[r2SCAN] amorphous InGaZnO4 of low density (4.75 g/cm³), O atom (bonded to 2 Ga and 1 Zn; 3.76 Å from the defect) at interstitial H (charge -1; as a hydroxyl; nearest metals Zn at 2.5 Å, In at 2.7 Å, In at 2.7 Å, Ga at 2.9 Å and Ga at 3.6 Å) (remark: such values missed their lab check; a learned potential made the glass; it may ionize in a larger cell; metals trap two of the electrons, and in HSE06 such forms are almost never as stable as charge +1): ¹⁷O quadrupolar coupling constant C_Q = -4.58 MHz, EFG asymmetry parameter η = 0.80